DFT results

K2NpO4 (I4/mmm), (001) facet by the study of adsorption in HSE06 (starting from r2SCAN's structures) -> adsorption energy of H by HSE06 -0.16 eV
MoSi2-type Ti2Zn by DFT-r2SCAN -> mean surface energy of the equilibrium shape 2.05 J/m², share of the equilibrium shape on its main form of face 29 %, flatness of the equilibrium shape 1.09, elongation of the equilibrium shape 1, sphericity of the equilibrium shape 0.96, formation energy of a 5 nm particle 0.075 eV per atom